Simulation summary

ordered Sc<sub>1.5</sub>In<sub>0.5</sub>N (space group P6<sub>3</sub>/mmc) by DFT (r2SCAN) → net magnetization 0.0 μB/atom
BaLa2O4 (space group R-3m), (01-15) surface by r2SCAN+rVV10 → surface energy σ 0.8 J m⁻²
shandite-type Co<sub>3</sub>Sn<sub>2</sub>S<sub>2</sub> by DFT (r2SCAN) → density ρ 7.36 g/cm3, energy relative to competing phases 20 meV per atom, cohesive energy 4.09 eV/atom, D(E<sub>F</sub>) 0.25 per eV per atom [lab value: density 7.23 g/cm³ (rhombohedral, calculated from lattice parameters)]
Ca<sub>2</sub>Cu<sub>2</sub>Sn<sub>3</sub> (space group Cmcm) by r2SCAN+rVV10 → net magnetization 0.0 μB/atom
KBiO<sub>3</sub> (potassium bismuthate) (space group R-3c) by DFT (r2SCAN) → density ρ 6.75 g/cm3, cohesive energy 3.56 eV/atom
MoNb2CN2 (space group Amm2) by DFT (r2SCAN) → incompressibility 300 GPa
Ca3Ga2As2S2 (space group R-3m) by DFT (r2SCAN) → shear modulus 44 GPa, modulus of elasticity 106 GPa
Cu<sub>5</sub>Si (pentacopper silicide) (space group P-62m) by DFT (r2SCAN) → mean atomic volume 12 Å3/atom
Cs<sub>4</sub>AgI<sub>3</sub> (space group P4/mmm), neutral vacancy on the iodine sublattice (V<sub>I</sub>), I-rich by r2SCAN+rVV10 → ΔE<sub>f</sub> 3.7 eV
LiBiF<sub>6</sub> (lithium hexafluorobismuthate) (space group R-3), (01-12) surface plane by r2SCAN+rVV10 → VBM depth below vacuum (semi-local functional) 11.08 eV, electron affinity at the semilocal level 7.08 eV
TiNbSi4 (space group F222), (311) surface, slab: large by the study of adsorption in BEEF-vdW (on RPBE's structures) → standard deviation of the hydrogen adsorption energy over the BEEF-vdW ensemble 0.05 eV
NaYS<sub>2</sub> (sodium yttrium sulfide) (space group R-3m) by DFT (r2SCAN) → net magnetization 0.0 μB/atom
Ti6Fe7Al16 (space group Fm-3m) by DFT (r2SCAN) → net magnetization 0.1 μB/atom
CdIn4Sb4S (space group R3m) by r2SCAN+rVV10 → heat of formation -0.3 eV/atom
ordered Cd<sub>0.25</sub>Zn<sub>0.75</sub>Se<sub>0.25</sub>S<sub>0.75</sub> (space group Cm) by DFT (r2SCAN) → incompressibility 70 GPa
TbCrSi (space group P4/nmm) by r2SCAN, harmonic → lowest zone-center optical phonon frequency from r2SCAN (imaginary modes shown as negative) 98 cm⁻¹, largest vibrational wavenumber at the Brillouin-zone centre (r2SCAN, LO shift omitted) 304 cm⁻¹, lowest cell-doubling phonon frequency (r2SCAN, negative if imaginary) 57 cm⁻¹, phonon ω<sub>min</sub> (r2SCAN, negative if imaginary, else 0) 0 cm⁻¹, max. phonon freq. (r2SCAN) 319 cm⁻¹, avg. phonon freq. (DFT, r2SCAN) 185 cm⁻¹